| Formula | System | Method | Remark | Shortest Ga–C bond [Å] | Longest Ga–C bond [Å] | Bond length between adsorbate Ga and surface O [Å] | Vertical distance above the highest heavy atom of the adsorbate-free surface [Å] |
|---|---|---|---|---|---|---|---|
| Al2O3 (amorphous, bare surface) | Ga atom (bonded to 2 C, and to O of the surface) of intact adsorbed GaMe3, adsorbate coverage of 0.90 per nm² | r²SCAN+rVV10 | one small patch, and a learned potential made the glass; partly dissociated, with a bond stretched by over 18%; at best metastable, as a reacted form is lower | 1.94 | 1.95 | 1.91 | 1.9 |
| clean anatase TiO2(101) | Ga atom (bonded to 3 C, and to O of the surface) of intact adsorbed GaMe3, adsorbate coverage of 0.86 per nm² | r²SCAN+rVV10 | - | 1.97 | 1.99 | 2.14 | 1.9 |